triclinic As$_4$SO$_3$ (space group P1) was studied in r2SCAN+D3(BJ), where its ΔH$_f$ equals -0.5 eV/atom.
Within DFT (LDA), trigonal Au$_5$CuSn$_6$ (space group P$\bar{3}$1m) is found to have a ΔH$_f$ of -0.1 eV/atom.
Ba7SrS8 (space group P-6m2) was studied in DFT (LDA) (remark: doubtful: it includes the strain energy of another functional's geometry), where its ΔH$_f$ equals -2.3 eV/atom.
Within WC, hexagonal ScPdGa (space group P$\bar{6}$2m) (remark: doubtful: it includes the strain energy of another functional's geometry) is found to have a ΔH$_f$ of -0.9 eV/atom.
Within DFT-r2SCAN, MnPt7Ge2 (space group I4/mmm) is found to have a ΔH$_f$ of -0.5 eV/atom.
rhombohedral BaNiCu$_2$ (space group R$\bar{3}$m) was studied in BLYP (remark: doubtful: it includes the strain energy of another functional's geometry), where its ΔH$_f$ equals -0.1 eV/atom.
Within SOGGA, tetragonal MgY$_8$S$_4$ (space group I4/m) (remark: doubtful: it includes the strain energy of another functional's geometry) is found to have a ΔH$_f$ of -1.3 eV/atom.
Within r2SCAN+D3(BJ), a sheet of monoclinic Pt$_3$Sn$_2$SeS$_9$ (space group Cm) (layer number N = 1) is found to have a ΔH$_f$ of -0.5 eV/atom.
Within DFT-HSE06, tetragonal Tl$_4$InBr$_5$ (space group I4/m) is found to have a ΔH$_f$ of -0.9 eV/atom.
Within DFT (LDA), monoclinic Cd$_2$Zn$_2$Se$_3$Te (space group C2) (remark: doubtful: it includes the strain energy of another functional's geometry) is found to have a ΔH$_f$ of -0.5 eV/atom.
Within DFT-PBEsol, rhombohedral V$_8$Ga$_4$B$_3$C (space group R3m) is found to have a ΔH$_f$ of -0.4 eV/atom.
PtSe2 (space group Pa-3) was studied in DFT-r2SCAN, where its ΔH$_f$ equals -0.2 eV/atom.
Within DFT-HSE06, tetragonal Ta$_2$NbRu$_2$Cu (space group P4mm) (remark: doubtful: it includes the strain energy of another functional's geometry) is found to have a ΔH$_f$ of -0.2 eV/atom.
Within DFT-r2SCAN, trigonal Fe$_3$Co$_4$Ge$_2$ (space group P$\bar{3}$m1) is found to have a ΔH$_f$ of -0.2 eV/atom.
tetragonal LaRhAsF (space group P4/nmm) was studied in DFT (LDA) (remark: doubtful: it includes the strain energy of another functional's geometry), where its ΔH$_f$ equals -2.1 eV/atom.
Within PET-OMat-S (machine-learned potential), tetragonal Ta$_2$NbSe$_{12}$I (space group P$\bar{4}$2$_1$c) is found to have a ΔH$_f$ of -0.6 eV/atom.
BaIrSnGe (space group P4/nmm) was studied in r2SCAN+D3(BJ), where its ΔH$_f$ equals -0.6 eV/atom.
Ag3Hg2In3Te4Se4 (space group P2) was studied in DFT-r2SCAN, where its ΔH$_f$ equals -0.4 eV/atom.
monoclinic BaTa$_2$Se$_2$S$_4$ (space group Cm) was studied in DFT-r2SCAN, where its ΔH$_f$ equals -1.3 eV/atom.
Within DFT-r2SCAN, a sheet of rhombohedral CaGe$_2$P$_2$ (space group R$\bar{3}$m) (layer number N = 1) (remark: doubtful: it includes the strain energy of another functional's geometry) is found to have a ΔH$_f$ of -0.4 eV/atom.
Ag3ICl2Br6 (space group C2/m) was studied in DFT-HSE06, where its ΔH$_f$ equals -0.3 eV/atom.
Within DFT-r2SCAN, hexagonal Hf$_3$PdCu$_2$Zn$_3$ (space group P$\bar{6}$2m) (remark: doubtful: it includes the strain energy of another functional's geometry) is found to have a ΔH$_f$ of -0.3 eV/atom.
Within PET-OMat-S (machine-learned potential), orthorhombic SrPdNiGa$_5$ (space group Imm2) is found to have a ΔH$_f$ of -0.5 eV/atom.
orthorhombic ZrNi$_5$Pt$_3$ (space group Imm2) was studied in N12 (remark: doubtful: it includes the strain energy of another functional's geometry), where its ΔH$_f$ equals -0.4 eV/atom.
Within DFT-PBEsol, CuIn5 (space group I4/mcm) is found to have a ΔH$_f$ of 0.0 eV/atom.
monoclinic MgZn$_3$SSe$_3$ (space group Cm) was studied in PET-OMAD-S (machine-learned potential), where its ΔH$_f$ equals -0.8 eV/atom.
Within SG4, Ba4Sn2Bi5 (space group P2/m) (remark: doubtful: it includes the strain energy of another functional's geometry) is found to have a ΔH$_f$ of -0.7 eV/atom.
Within PET-OMAD-S (machine-learned potential), orthorhombic MoPt$_2$SiGe$_2$ (space group Pmc2$_1$) is found to have a ΔH$_f$ of -0.5 eV/atom.
A sheet of monoclinic InSeF (space group C2/m) (layer number N = 1) was studied in DFT (LDA), where its ΔH$_f$ equals -1.4 eV/atom.
rhombohedral Zn$_6$InGa$_8$ (space group R$\bar{3}$) was studied in DFT-r2SCAN (remark: doubtful: it includes the strain energy of another functional's geometry), where its ΔH$_f$ equals 0.1 eV/atom.
Within r2SCAN+D3(BJ), triclinic Hf$_2$Pt$_4$Se$_8$TeS$_3$ (space group P1) (remark: doubtful: it includes the strain energy of another functional's geometry) is found to have a ΔH$_f$ of -0.8 eV/atom.
Within PET-MAD-S 1.6 (machine-learned potential), rhombohedral BaSrSn$_2$F$_{12}$ (space group R$\bar{3}$m) is found to have a ΔH$_f$ of -3.4 eV/atom.